Calculated properties

Crystal, Symmetry, Case, Functional, Remark, Isotropic ⁴⁵Sc hyperfine coupling a [MHz], Axial ⁴⁵Sc hyperfine coupling b (A∥ = a + 2b) [MHz]
ordered Hf0.5Zr0.5O2, #7, "(Ti_{Hf} + Sc_{Hf}) complex, polar orthorhombic phase, Hf and Zr in alternate (001) planes, charge 0, spin 1/2, about C1 symmetry, nucleus: Sc with 7 O at 2.10 to 2.32 Å, part of the defect, 2.16 Å from the atom with the most spin", r2SCAN on HSE06 geometries, "transition-metal guests' couplings missed their lab check; a lower, rearranged state exists", -16.7, 0.13